{"compound": "NiHf8Si4Te8", "space_group": "R-3m, rhombohedral", "method": "r2SCAN meta-GGA", "maximum on-site magnetic moment [Bohr magnetons]": 1.00, "μ_0M_s [T]": 0.00, "modulus of the electron spin polarization P(E_F) [%]": 0.00, "energetic preference for ferromagnetism over the lowest-lying alternative ordering [meV per magnetic atom]": -22}
{"compound": "Cs2WSiN4", "space_group": "F-43m, cubic", "method": "r2SCAN meta-GGA", "calculated density [g cm⁻³]": 6.23, "cohesive energy [eV atom⁻¹]": 5.04}
{"compound": "YNb4S8", "space_group": "P63/mmc, hexagonal", "method": "r2SCAN meta-GGA", "average volume per atom [Å^3/atom]": 20.7}
{"compound": "GdCd7Zn8AsTe7Se8", "space_group": "R3m, rhombohedral", "method": "r2SCAN+rVV10", "average volume per atom [Å^3/atom]": 28.2}